Simulation summary

According to r2SCAN with half a core hole, an O atom (neighbours Ga at 1.86 Å (which has 5 O), Ga at 1.86 Å (5 O), Ga at 2.05 Å (6 O)) in In-Ga-Zn oxide (amorphous, 1:3:2 metal atomic ratio) (defect-free, melt-quenched sample 5, broadened by 1 eV, energy scale aligned to the experimental peak of ZnO) (remark: such values missed their lab check; a learned potential made the glass) has an O K-edge onset energy (σ = 0.25 Mb) of 532.12 eV, a normalized first moment of the O K-edge XAS spectrum over 528–548 eV of 539.41 eV, a location of the 1st of 2 maxima in the O K-edge absorption cross-section of 534.2 eV and an E_peak (O K-edge XAS, 2nd of 2 peaks) of 540.6 eV.

According to r2SCAN with a full core hole, an O atom (neighbours In at 2.00 Å (which has 5 O), In at 2.07 Å (6 O), In at 2.09 Å (5 O)) in low-density a-InGaZnO4 (ρ = 4.75 g/cm³) (defect-free, melt-quenched sample 5, broadened by 1 eV, energy scale aligned to the experimental peak of ZnO) (remark: such values missed their lab check; a learned potential made the glass) has an O K-edge onset energy (σ = 0.25 Mb) of 531.63 eV, a normalized first moment of the O K-edge XAS spectrum over 528–548 eV of 538.53 eV, a location of the 1st of 3 maxima in the O K-edge absorption cross-section of 533.1 eV, an E_peak (O K-edge XAS, 2nd of 3 peaks) of 536.9 eV and a hν at O K-edge XAS peak 3 of 3 of 540.2 eV.

At the r2SCAN with half a core hole level, an O atom (of a hydroxyl; neighbours Zn at 1.93 Å (which has 4 O), Zn at 1.94 Å (4 O); H at 0.983 Å; 0.98 Å from the defect) at interstitial H (charge +1; as a hydroxyl; nearest metals Zn at 2.4 Å, Ga at 2.5 Å, Zn at 2.5 Å, In at 2.9 Å and In at 3.1 Å) in In-Ga-Zn oxide (amorphous, 3:2:1 metal atomic ratio) (1 eV line broadening, absolute energy scale set by the measured peak of ZnO) (remark: such values missed their lab check; a learned potential made the glass) shows an O K-edge onset energy (σ = 0.25 Mb) of 533.86 eV, a normalized first moment of the O K-edge XAS spectrum over 528–548 eV of 540.25 eV, a location of the 1st of 4 maxima in the O K-edge absorption cross-section of 536.1 eV, an E_peak (O K-edge XAS, 2nd of 4 peaks) of 538.9 eV, a hν at O K-edge XAS peak 3 of 4 of 540.7 eV and an O K-edge XAS peak position (4th of 4 peaks) of 543.3 eV.

At the r2SCAN with a full core hole level, an O atom (neighbours Ga at 1.88 Å (which has 5 O), Ga at 1.89 Å (4 O), In at 2.09 Å (6 O), Zn at 2.27 Å (5 O)) in In-Ga-Zn oxide (amorphous, 2:3:1 metal atomic ratio) (defect-free, melt-quenched sample 8, broadened by 1 eV, energy scale aligned to the experimental peak of ZnO) (remark: such values missed their lab check; a learned potential made the glass) shows an O K-edge onset energy (σ = 0.25 Mb) of 532.50 eV, a normalized first moment of the O K-edge XAS spectrum over 528–548 eV of 538.97 eV, a location of the 1st of 3 maxima in the O K-edge absorption cross-section of 534.8 eV, an E_peak (O K-edge XAS, 2nd of 3 peaks) of 539.0 eV and a hν at O K-edge XAS peak 3 of 3 of 543.9 eV.

At the r2SCAN with a full core hole level, an O atom (of a hydroxyl; neighbours In at 2.15 Å (which has 6 O), In at 2.25 Å (6 O), In at 2.27 Å (6 O); H at 0.992 Å; 0.99 Å from the defect) at interstitial H (charge +1; as a hydroxyl; nearest metals In at 2.6 Å, In at 2.6 Å, In at 2.6 Å, In at 2.7 Å and In at 2.8 Å) in amorphous In2O3 (1 eV line broadening, absolute energy scale set by the measured peak of ZnO) (remark: such values missed their lab check; a learned potential made the glass) shows an O K-edge onset energy (σ = 0.25 Mb) of 533.56 eV, a normalized first moment of the O K-edge XAS spectrum over 528–548 eV of 539.34 eV, a location of the 1st of 2 maxima in the O K-edge absorption cross-section of 534.8 eV and an E_peak (O K-edge XAS, 2nd of 2 peaks) of 538.8 eV.

According to r2SCAN with half a core hole, an O atom (neighbours Zn at 1.88 Å (which has 4 O), Zn at 1.90 Å (4 O), Zn at 1.94 Å (4 O)) in In-Zn-O in the amorphous phase (In:Zn at. ratio 1:5) (defect-free, melt-quenched sample 6, broadened by 1 eV, energy scale aligned to the experimental peak of ZnO) (remark: such values missed their lab check; a learned potential made the glass) has an O K-edge onset energy (σ = 0.25 Mb) of 531.33 eV, a normalized first moment of the O K-edge XAS spectrum over 528–548 eV of 538.63 eV, a location of the 1st of 2 maxima in the O K-edge absorption cross-section of 535.4 eV and an E_peak (O K-edge XAS, 2nd of 2 peaks) of 539.9 eV.

At the r2SCAN with half a core hole level, an O atom (neighbours Ga at 1.86 Å (which has 4 O), Ga at 1.87 Å (4 O), Ga at 1.89 Å (4 O)) in amorphous In-Ga oxide (In:Ga = 1:5) (defect-free, quenched sample 5, 1 eV broadening, energy scale calibrated to ZnO's measured peak) (remark: such values missed their lab check; a learned potential made the glass) shows an O K-edge onset energy (σ = 0.25 Mb) of 533.33 eV, a normalized first moment of the O K-edge XAS spectrum over 528–548 eV of 539.52 eV, a location of the 1st of 4 maxima in the O K-edge absorption cross-section of 535.2 eV, an E_peak (O K-edge XAS, 2nd of 4 peaks) of 537.2 eV, a hν at O K-edge XAS peak 3 of 4 of 540.2 eV and an O K-edge XAS peak position (4th of 4 peaks) of 546.9 eV.

According to r2SCAN with a full core hole, an O atom (neighbours In at 2.02 Å (which has 4 O), In at 2.10 Å (5 O), In at 2.12 Å (6 O); 3.16 Å from the defect) at an O vacancy (charge +2; the missing O was bonded to 2 In and 1 Ga; nearest metals Ga at 2.1 Å, In at 2.5 Å, In at 2.7 Å, In at 3.1 Å and In at 3.2 Å) in amorphous In-Ga oxide (In:Ga = 3:1) (1 eV broadening, energy scale calibrated to ZnO's measured peak) (remark: such values missed their lab check; a learned potential made the glass) has an O K-edge onset energy (σ = 0.25 Mb) of 531.16 eV, a normalized first moment of the O K-edge XAS spectrum over 528–548 eV of 538.43 eV, a location of the 1st of 4 maxima in the O K-edge absorption cross-section of 533.0 eV, an E_peak (O K-edge XAS, 2nd of 4 peaks) of 536.2 eV, a hν at O K-edge XAS peak 3 of 4 of 538.3 eV and an O K-edge XAS peak position (4th of 4 peaks) of 544.2 eV.

According to LAK with a full core hole on r2SCAN geometries, an O atom (neighbours Zn at 1.92 Å (which has 3 O), Zn at 1.96 Å (4 O), Zn at 2.03 Å (4 O), Zn at 2.06 Å (5 O); 2.75 Å from the defect) at an O vacancy (charge +2; the missing O was bonded to 1 In and 3 Zn; nearest metals In at 2.3 Å, Zn at 2.4 Å, Zn at 2.5 Å, Zn at 2.7 Å and Zn at 3.3 Å) in In-Zn-O in the amorphous phase (In:Zn at. ratio 1:2) (1 eV line broadening, absolute energy scale set by the measured peak of ZnO) (remark: such values missed their lab check; a learned potential made the glass) has an O K-edge onset energy (σ = 0.25 Mb) of 531.87 eV, a normalized first moment of the O K-edge XAS spectrum over 528–548 eV of 538.47 eV, a location of the 1st of 2 maxima in the O K-edge absorption cross-section of 533.9 eV and an E_peak (O K-edge XAS, 2nd of 2 peaks) of 540.4 eV.

At the r2SCAN with half a core hole level, an O atom (neighbours Ga at 1.84 Å (which has 4 O), In at 2.10 Å (5 O), In at 2.11 Å (5 O)) in In-Ga-O in the amorphous phase (In:Ga at. ratio 2:1) (defect-free, melt-quenched sample 8, broadened by 1 eV, energy scale aligned to the experimental peak of ZnO) (remark: such values missed their lab check; a learned potential made the glass) shows an O K-edge onset energy (σ = 0.25 Mb) of 532.10 eV, a normalized first moment of the O K-edge XAS spectrum over 528–548 eV of 538.66 eV and a position of the only O K-edge absorption peak of 536.8 eV.

At the r2SCAN with a full core hole level, an O atom (neighbours Ga at 1.85 Å (which has 4 O), Ga at 1.85 Å (4 O), Zn at 1.99 Å (5 O)) in Ga-Zn-O in the amorphous phase (Ga:Zn at. ratio 5:1) (defect-free, melt-quenched sample 6, broadened by 1 eV, energy scale aligned to the experimental peak of ZnO) (remark: such values missed their lab check; a learned potential made the glass) shows an O K-edge onset energy (σ = 0.25 Mb) of 532.75 eV, a normalized first moment of the O K-edge XAS spectrum over 528–548 eV of 538.84 eV, a location of the 1st of 3 maxima in the O K-edge absorption cross-section of 534.3 eV, an E_peak (O K-edge XAS, 2nd of 3 peaks) of 538.3 eV and a hν at O K-edge XAS peak 3 of 3 of 544.6 eV.

According to r2SCAN with half a core hole, an O atom (neighbours Ga at 1.79 Å (which has 4 O), Ga at 1.84 Å (4 O), Ga at 1.93 Å (5 O); 2.23 Å from the defect) at an O vacancy (charge +2; the missing O was bonded to 3 Ga; nearest metals Ga at 2.4 Å, Ga at 2.7 Å, Ga at 2.9 Å, Ga at 3.3 Å and Ga at 3.5 Å) in In-Ga-Zn oxide (amorphous, 1:4:1 metal atomic ratio) (1 eV line broadening, absolute energy scale set by the measured peak of ZnO) (remark: such values missed their lab check; a learned potential made the glass) has an O K-edge onset energy (σ = 0.25 Mb) of 533.45 eV, a normalized first moment of the O K-edge XAS spectrum over 528–548 eV of 539.48 eV, a location of the 1st of 2 maxima in the O K-edge absorption cross-section of 536.6 eV and an E_peak (O K-edge XAS, 2nd of 2 peaks) of 540.4 eV.